Simulation summary

Within r2SCAN, I2KTl (No. 8) is found to have a net magnetic moment μ of 0.00 μB/atom. Ba2LaO8Sc3 (No. 123) was studied in PBE, where its net magnetic moment μ equals 0.00 μB/atom. K2NiVF6 (P4/mmm) was studied in r2SCAN+U+rVV10, where its net magnetic moment μ equals 0.00 μB/atom. Within r2SCAN+rVV10, K2P2Pt (No. 63) is found to have a net magnetic moment μ of 0.00 μB/atom. As3Fe2Li3O8 (No. 6) was studied in r2SCAN+U, where its net magnetic moment μ equals 0.00 μB/atom. Within r2SCAN, KLiS (No. 194) is found to have a net magnetic moment μ of 0.00 μB/atom. Within r2SCAN, BMg2O5Sc (No. 6) is found to have a net magnetic moment μ of 0.00 μB/atom. Within r2SCAN, EuFeO2 (P4/mmm) is found to have a net magnetic moment μ of 0.82 μB/atom. Within PBE, Gd2MoNO4 (No. 2) is found to have a net magnetic moment μ of 0.00 μB/atom. Within r2SCAN+U, FeKMo2O8 (No. 164) (remark: the magnetic order is undecided) is found to have a net magnetic moment μ of 0.42 μB/atom. Within r2SCAN, EuKOs4P4 (No. 123) is found to have a net magnetic moment μ of 0.68 μB/atom. Within r2SCAN, Li4O4Ti (No. 63) is found to have a net magnetic moment μ of 0.00 μB/atom. KGd4O2N3 (R-3m) was studied in r2SCAN (remark: the magnetic order is undecided), where its net magnetic moment μ equals 2.80 μB/atom. Ni6RhV (No. 65) was studied in r2SCAN, where its net magnetic moment μ equals 0.29 μB/atom. IrLi6O6Rb (No. 166) was studied in r2SCAN (remark: the magnetic order is undecided), where its net magnetic moment μ equals 0.14 μB/atom. CaNa2O4Si (No. 82) was studied in r2SCAN, where its net magnetic moment μ equals 0.00 μB/atom. Within r2SCAN, EuO6TaTi (No. 8) (remark: the magnetic order is undecided) is found to have a net magnetic moment μ of 0.67 μB/atom. GeLi4 (No. 87) was studied in r2SCAN, where its net magnetic moment μ equals 0.00 μB/atom. CoMo2S4 (C2/m) was studied in r2SCAN, where its net magnetic moment μ equals 0.00 μB/atom. Within PBE, NbNiP2 (Pnma) is found to have a net magnetic moment μ of 0.00 μB/atom. Within r2SCAN+U, CrGeMnO6 (No. 31) (remark: the magnetic order is undecided) is found to have a net magnetic moment μ of 0.56 μB/atom. Within PBE, CoFeSc (No. 91) is found to have a net magnetic moment μ of 0.94 μB/atom. K2P3 (Fddd) was studied in r2SCAN+rVV10, where its net magnetic moment μ equals 0.00 μB/atom. InNS2U (No. 129) was studied in r2SCAN (remark: the magnetic order is undecided), where its net magnetic moment μ equals 0.33 μB/atom.